Computed values

orthorhombic CSi [Cmmm] (+2.25% shear strain between [010] and [100]) was studied in vdW-DF3-opt1, where its strain energy equals 0.267 meV/atom and its shear stress σ$_{s}$ equals 0.278 GPa.
Within hybrid DFT (HSE06), Nb2ReZn [P4/mmm] is found to have a formation energy from the elements of -0.15 eV/atom.
Within DFT (PBEsol), monoclinic Ga$_{2}$InN$_{6}$Y$_{3}$ [C2/m] is found to have a lowest zone-centre optic mode frequency (negative when imaginary) of -302.9 cm^-1.
Within HSE06+BSE, Sc4SiO8 [C2/m] is found to have a ground-state direct-exciton binding energy of 0.625 eV, an E$_{opt}$ (first bright exciton) of 4.817 eV and a n$_{BSE}$(589 nm) of 2.052.